Ba2CuGaS4 [I-4] was studied in DFT-HSE06, where its formation enthalpy equals -1.45 eV per atom.
Within r2SCAN+rVV10, the (112) facet of Ba₅Sn₃O (barium tin oxide) [I4/mcm, #140] is found to have an E_vac − EF of 2.20 eV.
Within DFT-HSE06, Pt₂OsSb₂As₂Te₂ [Pca2₁, #29] is found to have a calculated min. direct gap of 0.56 eV and a calculated band gap in the presence of spin-orbit coupling of 0.26 eV.
a (110)-oriented intermetallic CoBe₁₂ surface [I4/mmm, #139] (ISPIN = 1) was studied in DFT-r2SCAN, where its E_vac − EF equals 4.92 eV.